| compound | case | functional | remark | log10 of the Eyring rate per bond in s⁻¹ (80 °C, 1 mol/L of etchant) |
|---|---|---|---|---|
| the aqueous cleavage of the Si-N bond of Si(NHSiH3)3-NH2 (a cluster model of silicon nitride) by F⁻ | 3 further explicit waters, etchant at 1 mol/L, associative path | DLPNO-CCSD(T)/CBS//B3LYP-D4 plus ωB97M-V/SMD solvation | this method missed its lab check; the change with temperature is unreliable; ωB97M-V's Si-N barriers are far below those from measured etch rates | 1.6 |
| HF-induced cleavage of the Si–H bond in a Si(OSiH3)3-H cluster representing native silicon oxide in water | 3 further explicit waters, etchant at 1 mol/L, associative path | r2SCAN-D4/SMD//B3LYP-D4 | this method missed its lab check; the change with temperature is unreliable | 1.8 |